{"compound": "Zn3ScAlS6", "space_group": "R3m", "method": "HISS", "theoretical smallest direct gap [eV]": 2.168}
{"compound": "BeSe2Te2Zn3", "space_group": "Pmm2", "system": "at p = 1.5 GPa", "method": "HISS+SOC", "theoretical smallest direct gap [eV]": 2.605}
{"compound": "As4BeGe2Mg", "space_group": "I-42m", "method": "HSE06 hybrid DFT", "theoretical smallest direct gap [eV]": 0.554, "hole mass (harmonic mean over directions) [m_e]": 0.155}
{"compound": "CGa3N3Si", "space_group": "Pm", "method": "HSE06 hybrid DFT", "theoretical smallest direct gap [eV]": 3.867}
{"compound": "ClH2I3La2", "space_group": "P3m1", "method": "HSE06+D3", "theoretical smallest direct gap [eV]": 4.300}
{"compound": "S5TeZn6", "space_group": "Cm", "system": "[010] axis strained uniaxially by -1%", "method": "HSE06 hybrid DFT", "theoretical smallest direct gap [eV]": 1.730, "energy relative to the unstrained cell [meV/atom]": 0.598, "uniaxial stress, positive in tension [GPa]": -0.903}
{"compound": "N2SeTh2", "space_group": "P-3m1", "system": "[1-100] axis strained uniaxially by +2%", "method": "HISS+SOC", "theoretical smallest direct gap [eV]": 2.867}
{"compound": "MgZn5O6", "space_group": "P-3m1", "system": "at 3 GPa", "method": "HSEsol", "theoretical smallest direct gap [eV]": 3.204}